Relaxed structures from a DFT study of interstitial O near the interface of amorphous Al2O3 on amorphous In3GaZn2O8

They can include metastable forms and reference structures, such as a clean host or a free molecule. Learned potentials proposed many of the starting structures, and made any amorphous part.

A periodic cell (Al52Ga10In30O159Zn20, charge +1, net moment 1 μB), relaxed in r2SCAN:
271
Lattice="11 0 0 0 11 0 0 0 26.1985" pbc="T T T"
O 0.341 10.055 0.213
O 7.545 9.461 0.252
In 8.27 3.502 0.39
In 2.569 3.739 0.638
O 5.565 7.155 0.659
Zn 6.932 0.226 0.789
Zn 3.611 0.323 0.766
O 9.232 5.17 1.035
Ga 5.747 5.258 1.053
In 3.483 7.442 1.107
In 9.405 9.1 1.069
O 5.99 3.182 1.159
O 1.327 7.721 1.171
O 3.868 5.208 1.43
In 0.093 6.024 1.409
Zn 0.072 2.414 1.615
O 9.206 2.23 1.723
O 3.281 9.666 1.747
O 3.312 2.023 1.918
Zn 1.344 9.694 1.958
O 1.061 3.967 2.278
O 5.871 0.098 2.432
O 9.438 7.495 2.422
O 0.88 0.785 2.576
O 8.874 10.509 2.575
Zn 8.465 5.72 2.729
In 5.348 2.112 2.794
O 6.529 5.613 2.781
O 3.935 7.256 3.187
Zn 4.122 5.171 3.422
Ga 10.349 0.083 3.502
Ga 2.365 1.527 3.47
Zn 8.895 2.709 3.541
O 0.564 6.505 3.631
In 4.273 9.442 3.578
O 0.261 9.43 3.65
O 7.178 1.958 3.944
O 9.457 4.486 4.031
Ga 10.19 7.738 4.125
In 7.276 10.669 4.11
O 4.709 3.508 4.224
O 3.587 0.372 4.287
In 0.656 4.436 4.314
Zn 2.305 7.119 4.297
O 6.129 8.925 4.27
O 10.054 1.461 4.648
In 6.407 6.874 4.568
O 2.653 5.279 4.834
O 1.78 2.559 4.892
O 8.534 7.094 5.024
O 2.921 8.722 5.246
Zn 1.158 9.486 5.416
O 8.835 10.081 5.547
In 6.34 2.87 5.631
O 6.858 4.962 5.704
O 10.839 8.075 5.915
Zn 4.389 0.475 6.036
O 6.458 0.52 6.025
In 8.969 5.002 6.057
In 3.167 3.854 6.168
O 0.128 4.806 6.34
O 5.146 6.886 6.265
In 9.063 0.958 6.436
Zn 1.143 1.597 6.488
O 4.532 2.344 6.617
O 8.204 2.947 6.75
In 8.869 8.373 6.868
O 1.001 10.698 6.884
Zn 0.399 6.555 7.075
In 3.895 8.23 7.122
Zn 5.87 5.463 7.329
O 10.538 2.136 7.429
O 4.341 10.268 7.575
O 2.093 2.796 7.737
O 9.377 6.405 7.667
O 1.775 7.773 7.875
O 7.176 8.716 8.029
In 6.463 10.737 8.034
O 4.161 4.678 8.056
Ga 0.896 9.474 8.246
O 8.41 0.547 8.393
In 4.021 2.517 8.689
O 10.156 9.141 8.833
O 5.988 1.714 8.907
In 7.814 2.772 8.854
O 6.842 4.797 8.905
In 0.415 3.135 9.107
O 4.396 7.999 9.23
Zn 8.626 5.609 9.264
O 9.474 3.866 9.719
Zn 2.243 7.508 9.825
O 1.823 9.633 9.841
In 3.97 10.053 9.844
O 3.329 1.017 9.927
In 4.778 5.216 10.026
In 6.575 8.161 9.979
O 10.97 1.266 10.057
In 9.303 0.084 10.217
O 6.086 10.221 10.198
O 1.823 3.846 10.417
O 8.501 7.188 10.439
Ga 10.138 8.069 10.398
Zn 1.586 0.47 10.606
O 4.613 3.253 10.701
O 0.508 6.922 10.657
Zn 5.965 1.586 10.887
O 8.001 1.693 10.863
O 3.174 6.324 11.05
O 6.001 6.441 11.145
Ga 2.997 2.883 11.579
O 9.825 9.531 11.57
In 9.19 3.03 11.888
In 1.386 5.391 11.935
O 3.735 9.525 11.993
O 2.118 1.391 12.237
Zn 7.865 6.397 12.168
In 4.478 7.448 12.288
O 10.807 4.062 12.494
O 6.275 8.532 12.572
O 5.384 1.214 12.662
O 7.945 4.561 12.657
Zn 5.511 10.314 12.737
O 2.892 4.166 12.881
O 10.068 1.37 13.133
Ga 9.889 8.993 13.376
Ga 0.876 1.498 13.544
O 8.699 7.563 13.528
In 2.446 9.447 13.63
O 0.598 8.411 13.76
O 3.406 7.526 13.998
O 0.858 5.73 14.083
Ga 5.929 2.079 14.155
Al 10.899 4.298 14.239
O 5.699 3.898 14.255
O 7.749 2.418 14.444
Al 7.562 4.253 14.36
Zn 3.863 4.49 14.4
O 1.335 -0.001 14.515
In 7.038 8.387 14.544
O 6.21 10.31 14.634
O 0.867 2.897 14.727
O 9.332 9.975 14.868
Al 0.685 7.161 15.035
In 9.272 1.123 15.083
O 9.39 4.566 15.154
O 7.212 5.737 15.367
O 3.06 9.412 15.695
O 5.218 1.557 15.853
O 4.006 5.755 15.915
Al 3.611 7.644 15.859
O 5.54 7.666 15.941
O 10.203 7.372 15.964
Al 8.837 6.211 16.092
O 1.914 6.921 16.244
Al 1.799 10.546 16.231
Al 5.925 10.978 16.192
O 2.984 3.521 16.265
Al 5.713 5.823 16.418
Al 1.219 2.65 16.494
O 8.022 8.138 16.547
Al 9.624 9.115 16.47
O 7.709 0.446 16.592
O 10.359 2.066 16.655
Al 2.338 5.204 16.68
O 2.055 1.152 16.857
Al 4.511 2.844 16.925
O 0.3 9.768 16.92
O 0.622 4.335 16.98
O 5.722 4.132 17.201
Al 9.755 3.639 17.311
O 5.475 9.822 17.403
Al 6.471 8.213 17.491
O 8.555 10.539 17.454
O 8.819 5.192 17.583
O 8.044 2.832 17.799
O 3.83 7.763 17.872
O 6.513 6.378 17.99
Al 7.235 4.389 18.131
O 2.595 10.284 18.221
Al 7.992 1.165 18.37
O 4.214 1.995 18.415
O 2.516 5.313 18.434
Al 4.064 9.404 18.381
Al 2.533 1.142 18.707
Al 0.831 9.66 18.65
O 1.427 2.6 18.779
Al 2.667 6.975 18.942
O 6.49 0.601 19.139
O 10.208 3.541 19.13
Al 1.079 4.397 19.083
O 1.306 8.044 19.166
O 6.784 8.534 19.231
O 10.12 9.143 19.232
O 0.028 5.799 19.436
O 9.322 1.005 19.531
O 0.779 0.24 19.556
Al 10.886 1.908 19.562
Al 7.171 6.805 19.691
Al 5.088 1.56 19.941
O 7.464 4.749 19.874
Al 9.412 5.071 19.914
Al 10.633 7.481 19.897
O 8.89 6.838 20.011
O 4.518 9.39 20.152
Al 6.38 10.006 20.271
Al 9.478 10.398 20.274
O 3.351 0.925 20.396
O 3.401 6.81 20.538
O 1.82 4.335 20.892
O 5.902 6.415 20.89
O 5.888 2.861 20.954
O 7.967 10.191 21.062
O 0.453 1.929 21.287
Al 6.11 4.66 21.322
Al 4.798 7.795 21.299
O 5.574 0.393 21.369
Al 0.947 0.211 21.466
Al 3.792 10.534 21.476
O 9.81 4.659 21.604
Al 2.919 5.525 21.636
O 0.117 7.469 21.615
O 2.082 9.854 21.556
O 10.414 10.407 21.744
O 6.137 8.808 21.983
Al 1.376 3.123 22.096
O 4.336 4.601 22.213
Al 6.487 1.713 22.288
Al 1.679 8.172 22.384
Al 0.076 5.778 22.501
O 3.597 8.254 22.599
O 8.152 2.293 22.686
Al 7.539 9.574 22.654
O 7.159 4.855 22.832
O 1.847 6.319 22.792
O 2.753 2.427 23.02
Al 8.804 4.096 22.96
O 0.614 4.063 23.326
O 3.978 10.928 23.292
O 1.002 0.428 23.447
Al 10.428 9.994 23.437
Al 4.129 3.421 23.52
O 8.955 8.898 23.484
O 7.022 0.083 23.575
O 5.575 2.404 23.686
O 9.789 5.888 23.758
Al 2.641 0.865 23.885
O 0.726 8.809 23.869
O 4.968 6.41 24.143
Al 8.506 1.474 24.247
Al 6.527 5.748 24.244
Al 4.109 7.885 24.223
Al 5.4 10.784 24.348
Al 9.215 7.373 24.422
O 9.812 0.312 24.575
O 9.324 3.359 24.599
O 5.348 9.083 24.833
O 7.523 7.103 24.856
Al 0.054 3.844 24.956
O 3.998 3.388 25.308
Al 0.517 0.598 25.355
O 2.787 8.028 25.364
O 2.339 0.608 25.564
Al 5.677 2.583 25.591
O 6.583 4.59 25.587
Al 0.996 8.395 25.626
O 7.448 1.775 25.659
O 5.178 0.754 25.829
O 10.242 7.745 25.809
Al 6.516 8.197 25.837
O 0.449 2.325 25.859
O 1.001 4.943 25.972

A periodic cell (Al52Ga10In30O159Zn20, charge +1, net moment 1 μB), relaxed in r2SCAN:
271
Lattice="11 0 0 0 11 0 0 0 26.1985" pbc="T T T"
O 0.349 10.058 0.218
O 7.557 9.472 0.252
In 8.248 3.522 0.41
In 2.563 3.734 0.647
O 5.544 7.149 0.608
Zn 6.971 0.238 0.831
Zn 3.632 0.324 0.79
O 9.237 5.186 1.007
Ga 5.737 5.264 1.052
In 3.477 7.445 1.114
In 9.409 9.103 1.09
O 5.995 3.192 1.159
O 1.33 7.724 1.173
O 3.86 5.208 1.418
In 0.103 6.022 1.433
Zn 0.052 2.431 1.635
O 9.187 2.237 1.716
O 3.285 9.659 1.745
O 3.305 2.033 1.914
Zn 1.351 9.71 1.966
O 1.045 3.985 2.276
O 5.853 0.112 2.429
O 9.445 7.492 2.421
O 0.866 0.79 2.552
O 8.852 10.527 2.564
Zn 8.463 5.731 2.712
In 5.341 2.121 2.797
O 6.532 5.629 2.755
O 3.949 7.245 3.177
Zn 4.117 5.175 3.417
Ga 10.329 0.099 3.493
Ga 2.342 1.535 3.462
Zn 8.869 2.731 3.538
O 0.565 6.511 3.633
O 0.24 9.441 3.629
In 4.286 9.444 3.579
O 7.166 1.964 3.945
O 9.44 4.508 4.013
Ga 10.188 7.737 4.131
In 7.262 10.691 4.141
O 4.705 3.518 4.21
O 6.158 8.912 4.2
O 3.533 0.355 4.27
In 0.642 4.431 4.325
Zn 2.314 7.115 4.291
O 10.052 1.5 4.604
In 6.404 6.877 4.568
O 2.65 5.285 4.827
O 1.768 2.571 4.873
O 8.532 7.122 5.022
O 2.955 8.702 5.226
Zn 1.188 9.481 5.357
In 6.315 2.865 5.634
O 8.83 10.149 5.568
O 6.838 4.984 5.681
O 10.838 8.107 5.911
Zn 4.291 0.491 6.037
O 6.325 0.476 5.969
In 8.946 5.002 6.054
In 3.155 3.871 6.166
O 0.092 4.822 6.324
O 5.182 6.951 6.298
In 9.151 1.034 6.454
Zn 1.18 1.566 6.491
O 4.512 2.358 6.608
O 8.149 2.948 6.737
In 8.851 8.407 6.846
O 1.244 10.638 6.846
Zn 0.379 6.56 7.051
In 3.881 8.254 7.135
Zn 5.859 5.472 7.317
O 10.637 1.851 7.556
O 4.278 10.301 7.613
O 2.111 2.837 7.699
O 9.358 6.438 7.656
O 1.778 7.752 7.864
O 7.166 8.751 8.039
In 6.406 10.757 7.987
O 4.174 4.705 8.07
Ga 0.926 9.468 8.193
O 8.331 0.544 8.351
In 3.976 2.545 8.686
In 7.773 2.754 8.834
O 10.169 9.174 8.799
O 5.93 1.71 8.887
O 6.835 4.799 8.91
In 0.379 3.014 9.052
Zn 8.635 5.587 9.234
O 4.346 8.059 9.281
O 9.451 3.837 9.665
Zn 2.279 7.476 9.785
O 1.779 9.664 9.831
In 3.907 10.137 9.845
O 3.198 1.105 10.005
In 4.863 5.15 10.042
In 6.553 8.201 9.969
In 9.278 0.039 10.103
O 6.022 10.257 10.207
Ga 10.161 8.037 10.326
O 10.799 1.378 10.427
O 1.839 3.692 10.354
O 8.506 7.19 10.406
O 0.539 6.904 10.63
Zn 1.429 0.426 10.661
O 4.641 3.21 10.718
O 7.954 1.624 10.848
Zn 5.967 1.596 10.895
O 3.198 6.247 11
O 6.013 6.469 11.149
Ga 2.993 2.677 11.524
O 9.843 9.5 11.513
In 9.292 2.876 11.777
In 1.44 5.258 11.789
O 3.682 9.548 11.988
Zn 7.882 6.298 12.076
In 4.423 7.485 12.185
O 2.079 1.232 12.324
O 10.857 3.977 12.385
O 7.959 4.454 12.525
O 6.196 8.593 12.544
O 5.294 1.237 12.682
Zn 5.48 10.363 12.728
O 2.87 4.008 12.816
O 10.014 1.37 13.324
Ga 9.856 8.946 13.275
O 8.642 7.537 13.472
Ga 0.835 1.413 13.618
In 2.416 9.485 13.618
O 0.559 8.411 13.808
O 3.335 7.507 13.905
O 0.909 5.641 14
Al 10.966 4.191 14.104
Ga 5.854 2.078 14.186
O 5.667 3.929 14.233
Al 7.544 4.19 14.213
Zn 3.785 4.414 14.343
O 7.665 2.4 14.465
In 7.006 8.408 14.452
O 1.348 10.958 14.628
O 0.932 2.869 14.731
O 6.317 10.348 14.657
O 9.375 9.884 14.838
O 9.434 4.478 14.93
Al 0.743 7.053 14.929
In 9.114 1.084 15.21
O 7.287 5.709 15.278
Al 3.616 7.599 15.698
O 3.118 9.36 15.68
O 5.551 7.61 15.849
O 5.189 1.517 15.877
O 4.01 5.744 15.855
Al 8.981 5.901 15.89
O 10.165 7.255 15.855
O 1.926 6.907 16.208
Al 10.073 9.018 16.21
Al 6.096 0.013 16.255
O 3.003 3.52 16.268
Al 5.752 5.728 16.276
Al 1.951 10.551 16.296
Al 1.221 2.647 16.489
O 10.382 2.059 16.687
Al 2.362 5.189 16.688
O 7.75 8.331 16.726
O 7.768 0.413 16.755
O 2.093 1.18 16.909
Al 4.511 2.809 16.935
O 0.654 4.324 17.036
O 0.455 9.737 16.964
O 5.744 4.097 17.134
Al 9.754 3.543 17.439
O 8.651 9.074 17.389
O 5.419 9.85 17.388
O 8.851 5.118 17.464
Al 6.038 8.098 17.59
O 8.026 2.848 17.866
O 6.517 6.316 17.926
O 4.061 7.775 17.973
Al 7.231 4.423 18.098
O 2.619 10.301 18.224
Al 7.897 1.182 18.352
O 2.583 5.324 18.437
O 4.223 2.034 18.47
Al 4.081 9.477 18.454
Al 0.917 9.642 18.732
Al 2.544 1.181 18.76
O 1.429 2.612 18.843
Al 2.816 6.96 18.979
Al 1.135 4.401 19.1
O 1.431 8.001 19.148
O 6.458 0.565 19.178
O 10.176 3.501 19.205
O 6.659 8.472 19.253
O 9.337 0.863 19.353
O 0.041 5.766 19.424
O 10.275 9.115 19.354
O 0.828 0.253 19.584
Al 10.883 1.87 19.568
Al 7.195 6.783 19.683
O 7.498 4.775 19.843
Al 10.704 7.443 19.91
Al 5.092 1.554 19.992
Al 9.43 5.063 19.962
O 8.924 6.844 19.973
O 4.497 9.406 20.209
Al 6.358 9.975 20.316
Al 9.492 10.355 20.286
O 3.364 0.918 20.433
O 3.463 6.779 20.594
O 1.834 4.349 20.919
O 5.942 6.393 20.905
O 5.935 2.852 20.969
O 7.972 10.147 21.044
O 0.418 1.936 21.304
Al 6.124 4.647 21.348
O 5.583 0.387 21.413
Al 4.839 7.769 21.359
Al 0.938 0.227 21.514
Al 3.779 10.515 21.532
O 9.829 4.674 21.639
O 0.164 7.433 21.624
O 2.055 9.853 21.561
Al 2.944 5.513 21.691
O 10.385 10.457 21.779
O 6.159 8.804 22.003
Al 1.366 3.123 22.106
O 4.358 4.569 22.223
Al 6.516 1.696 22.32
Al 1.694 8.179 22.417
Al 0.109 5.775 22.551
O 3.606 8.31 22.606
O 8.179 2.295 22.697
Al 7.558 9.58 22.671
O 7.179 4.855 22.842
O 1.885 6.326 22.841
O 2.749 2.424 23.019
Al 8.818 4.102 22.987
O 0.627 4.069 23.347
O 3.973 10.937 23.326
O 1.013 0.434 23.46
Al 4.137 3.396 23.53
O 8.971 8.902 23.494
Al 10.433 10.01 23.468
O 7.038 0.088 23.575
O 5.585 2.389 23.696
O 9.807 5.894 23.787
Al 2.644 0.879 23.919
O 0.728 8.814 23.877
O 4.989 6.454 24.035
Al 6.527 5.765 24.24
Al 4.119 7.914 24.232
Al 8.543 1.511 24.277
Al 9.222 7.379 24.445
Al 5.416 10.804 24.366
O 9.827 0.328 24.603
O 9.335 3.361 24.612
O 5.362 9.101 24.835
O 7.526 7.113 24.858
Al 0.059 3.861 24.983
O 3.996 3.378 25.307
Al 0.525 0.609 25.396
O 2.791 8.036 25.361
O 2.342 0.62 25.592
Al 5.679 2.582 25.604
O 6.562 4.601 25.574
Al 1 8.4 25.641
O 7.454 1.786 25.663
O 5.186 0.764 25.843
O 10.246 7.762 25.819
Al 6.525 8.213 25.843
O 0.459 2.342 25.875
O 1.014 4.963 25.976

A periodic cell (Al52Ga10In30O159Zn20), relaxed in r2SCAN:
271
Lattice="11 0 0 0 11 0 0 0 26.1985" pbc="T T T"
O 0.338 10.044 0.216
O 7.537 9.455 0.258
In 8.241 3.503 0.414
O 5.543 7.145 0.646
In 2.553 3.731 0.652
Zn 6.929 0.223 0.814
Zn 3.597 0.325 0.787
O 9.222 5.173 1.015
Ga 5.729 5.251 1.06
In 3.466 7.434 1.118
In 9.397 9.092 1.088
O 5.958 3.177 1.163
O 1.312 7.711 1.171
O 3.851 5.203 1.432
In 0.092 6.003 1.426
Zn 0.051 2.395 1.639
O 9.183 2.225 1.721
O 3.273 9.656 1.746
O 3.288 2.02 1.924
Zn 1.338 9.7 1.97
O 1.036 3.964 2.272
O 5.853 0.094 2.437
O 9.453 7.477 2.415
O 0.866 0.77 2.581
O 8.864 10.503 2.584
Zn 8.467 5.712 2.728
In 5.328 2.103 2.808
O 6.534 5.615 2.762
O 3.945 7.251 3.176
Zn 4.135 5.179 3.434
Ga 10.328 0.072 3.537
Ga 2.343 1.521 3.486
Zn 8.874 2.719 3.544
O 0.578 6.494 3.62
O 0.255 9.423 3.647
In 4.297 9.443 3.571
O 7.164 1.957 3.94
O 9.453 4.493 4.023
Ga 10.208 7.72 4.125
O 4.718 3.515 4.219
O 6.165 8.917 4.223
In 7.281 10.692 4.157
O 3.571 0.362 4.278
In 0.658 4.42 4.324
Zn 2.317 7.11 4.297
O 10.05 1.499 4.615
In 6.438 6.878 4.569
O 2.66 5.276 4.828
O 1.78 2.562 4.898
O 8.559 7.124 5.017
O 2.949 8.709 5.223
Zn 1.189 9.486 5.396
In 6.33 2.866 5.636
O 8.878 10.163 5.574
O 6.88 4.981 5.672
O 10.867 8.083 5.908
Zn 4.341 0.473 6.049
O 6.38 0.487 5.997
In 8.979 4.979 6.075
In 3.161 3.874 6.191
O 5.153 6.89 6.239
O 0.127 4.837 6.315
In 9.184 1.041 6.494
Zn 1.192 1.592 6.551
O 4.527 2.348 6.61
O 8.141 2.944 6.761
In 8.908 8.402 6.847
O 1.174 10.658 6.882
Zn 0.406 6.557 7.079
In 3.901 8.22 7.108
Zn 5.893 5.468 7.304
O 10.621 2.035 7.513
O 4.342 10.252 7.586
O 9.383 6.418 7.666
O 2.137 2.845 7.756
O 1.796 7.752 7.881
O 4.193 4.703 8.042
O 7.184 8.716 7.956
In 6.468 10.744 8.007
Ga 0.941 9.466 8.238
O 8.39 0.548 8.405
In 4.024 2.526 8.689
O 10.187 9.155 8.811
O 5.978 1.708 8.924
In 7.803 2.778 8.866
O 6.845 4.831 8.909
In 0.385 3.055 9.109
O 4.422 7.965 9.202
Zn 8.653 5.604 9.267
O 9.449 3.863 9.749
Zn 2.259 7.505 9.827
In 3.991 10.049 9.831
O 3.32 1.003 9.902
In 6.586 8.123 9.877
O 1.836 9.63 9.856
In 4.793 5.247 10.002
In 9.29 0.102 10.212
O 6.114 10.164 10.181
O 10.901 1.345 10.361
O 1.793 3.866 10.397
O 8.51 7.2 10.429
Ga 10.145 8.084 10.375
Zn 1.574 0.487 10.6
O 4.605 3.28 10.697
O 0.511 6.936 10.66
Zn 5.941 1.625 10.907
O 7.963 1.693 10.894
O 3.193 6.336 11.052
O 6.03 6.465 11.145
Ga 2.979 2.933 11.565
O 9.835 9.537 11.557
In 9.216 2.979 11.902
In 1.371 5.392 11.906
O 3.8 9.496 11.96
O 2.125 1.45 12.219
Zn 7.877 6.42 12.18
In 4.522 7.431 12.304
O 10.838 4.003 12.509
O 5.362 1.198 12.671
O 8 4.576 12.699
O 6.276 8.517 12.713
Zn 5.569 10.309 12.761
O 2.903 4.219 12.868
O 10.027 1.387 13.288
Ga 9.928 8.997 13.347
Ga 0.854 1.532 13.504
O 8.742 7.57 13.529
In 2.49 9.418 13.551
O 0.637 8.405 13.727
O 3.399 7.497 13.993
O 0.855 5.71 14.061
Ga 5.922 2.017 14.187
Al 10.938 4.254 14.242
O 5.671 3.866 14.259
Al 7.495 4.215 14.345
O 1.47 0.031 14.375
Zn 3.858 4.523 14.397
O 7.727 2.417 14.474
In 7.156 8.506 14.605
O 0.939 2.895 14.745
O 6.375 10.459 14.661
O 9.403 9.921 14.893
Al 0.746 7.149 14.984
In 9.172 1.065 15.223
O 9.482 4.475 15.264
O 7.275 5.704 15.39
O 3.212 9.46 15.625
Al 3.652 7.681 15.847
O 5.254 1.569 15.912
O 4.047 5.801 15.923
O 10.243 7.277 15.92
O 5.597 7.699 15.969
Al 1.961 10.626 16.033
Al 8.929 6.083 16.059
O 1.94 6.936 16.229
Al 6.142 0.056 16.279
O 3.026 3.569 16.285
Al 5.756 5.884 16.416
Al 9.802 8.975 16.418
Al 1.256 2.647 16.5
O 8.075 8.3 16.583
O 0.569 9.727 16.634
O 10.426 2.046 16.707
Al 2.386 5.236 16.7
O 7.817 0.396 16.794
O 2.2 1.179 16.785
Al 4.574 2.905 16.902
O 0.671 4.328 17.034
O 5.745 4.208 17.198
Al 9.774 3.645 17.268
O 5.505 9.855 17.41
Al 6.539 8.278 17.505
O 8.882 5.235 17.634
O 8.041 2.926 17.744
O 3.739 7.831 17.884
O 6.574 6.423 18
Al 7.254 4.477 18.119
O 10.053 9.46 18.188
Al 7.877 1.282 18.319
O 2.627 10.375 18.304
O 4.279 2.125 18.438
Al 4.092 9.45 18.38
Al 0.893 9.725 18.43
O 2.492 5.364 18.459
Al 2.696 1.227 18.619
O 1.427 2.503 18.744
Al 2.546 7.05 18.936
O 10.232 3.513 19.119
Al 1.061 4.371 19.051
O 1.117 8.11 19.122
O 6.448 0.642 19.167
O 6.79 8.564 19.267
O 9.223 1.027 19.421
Al 10.862 1.843 19.483
O 0.018 5.773 19.477
O 9.566 8.962 19.462
O 0.476 0.034 19.621
Al 7.159 6.827 19.726
O 7.435 4.72 19.879
Al 9.398 5.004 19.933
Al 5.094 1.602 19.978
Al 10.574 7.415 19.968
O 8.857 6.743 20.141
O 4.511 9.408 20.166
Al 6.373 10.034 20.313
Al 9.467 10.538 20.336
O 3.351 0.958 20.356
O 3.298 6.875 20.535
O 1.81 4.293 20.864
O 5.842 6.413 20.867
O 5.894 2.862 21.001
O 7.934 10.335 21.131
O 0.454 1.878 21.223
Al 6.093 4.661 21.324
Al 4.763 7.815 21.289
O 5.531 0.408 21.396
Al 0.891 0.156 21.484
Al 3.773 10.576 21.465
O 9.814 4.594 21.62
Al 2.89 5.516 21.595
O 0.109 7.458 21.648
O 2.082 9.859 21.569
O 10.355 10.391 21.824
O 6.15 8.807 21.961
Al 1.35 3.084 22.068
O 4.308 4.602 22.188
Al 6.479 1.695 22.331
Al 1.683 8.156 22.404
Al 0.069 5.739 22.52
O 3.588 8.234 22.619
O 8.144 2.282 22.713
Al 7.521 9.598 22.678
O 7.149 4.861 22.829
O 1.833 6.282 22.788
O 2.743 2.412 22.995
Al 8.786 4.083 22.977
O 0.607 4.019 23.325
O 3.953 10.92 23.299
O 0.978 0.438 23.459
Al 4.103 3.428 23.513
O 8.919 8.883 23.512
Al 10.394 9.968 23.502
O 6.979 0.086 23.601
O 5.556 2.421 23.699
O 9.767 5.866 23.757
Al 2.622 0.866 23.889
O 0.721 8.801 23.88
O 4.949 6.379 24.137
Al 4.102 7.858 24.238
Al 8.514 1.496 24.287
Al 6.511 5.733 24.253
Al 9.194 7.349 24.436
Al 5.365 10.771 24.37
O 9.793 0.304 24.617
O 9.316 3.344 24.613
O 5.339 9.064 24.831
O 7.505 7.082 24.871
Al 0.05 3.823 24.966
O 3.964 3.383 25.301
Al 0.513 0.592 25.376
O 2.775 8.008 25.366
O 2.332 0.603 25.569
Al 5.65 2.582 25.598
O 6.564 4.573 25.588
Al 0.987 8.382 25.641
O 7.427 1.773 25.675
O 5.155 0.751 25.838
O 10.227 7.747 25.803
Al 6.509 8.191 25.849
O 0.44 2.315 25.876
O 0.991 4.938 25.964
